Zn3CaGe2 in C2/m by r2SCAN meta-GGA → ħω_p 3.03 eV, Fermi velocity v_F (rms) 5.79 ×10⁵ m/s, product of resistivity and mean free path 34.0 ×10⁻¹⁶ Ω m², minimum plasma frequency 1.78 eV, ω_p,max 3.89 eV, ρλ along the most favorable axis 22.4 ×10⁻¹⁶ Ω m²
CsRbMgF4 in I4mm by r2SCAN meta-GGA → energy separation between the two highest valence bands 0.00 eV
InLa3Ge2 in Immm by r2SCAN meta-GGA → density of states at the Fermi level 0.71 per eV per atom
K4NaMn3Br12 in Im-3m by r2SCAN+U+rVV10 → shortest Mn–Br bond length 2.53 angstrom, shortest Na–Br bond length 2.78 angstrom, shortest K–Br bond length 3.76 angstrom
FeNiTe2 in P-4m2 by r2SCAN+rVV10 → worst-axis ρ_0λ 53.3 ×10⁻¹⁶ Ω m²
ScCuSn in F-43m by r2SCAN meta-GGA → bulk modulus B_0 94 GPa
MnCsCl3 in R-3m by r2SCAN+U+rVV10 → number of electrons in occupied 5p states per Cs atom 6.0, VBM-referenced center of mass of the occupied Cs 5p partial DOS -6.66 eV, number of electrons in occupied 3d states per Mn atom 5.2, VBM-referenced center of mass of the occupied Mn 3d partial DOS -2.75 eV, number of electrons in occupied 3p states per Cl atom 5.7, VBM-referenced center of mass of the occupied Cl 3p partial DOS -2.16 eV
PuAc3K4Te8 in R-3m by r2SCAN+rVV10 → magnetic moment at the Pu site 5.00 Bohr magnetons